Formula; Space group; Theory; Average Y Bader charge [e]; Average Pt Bader charge [e]; Average Cu Bader charge [e]
monoclinic Y₄Pt₅Cu; C2/m; DFT-r2SCAN; 1.77; -1.43; 0.04